Simulation summary

| Crystal | Space group | System | Method | Density of states within about 0.4 eV of the Fermi energy [states/eV per atom] |
|---|---|---|---|---|
| Cu2RhSe4 | P2/m, no. 10 | V_Se× (next to 2 Cu, 1 Rh and 1 Se), cell size N_atoms = 28 | r2SCAN+D3(BJ) | 0.440 |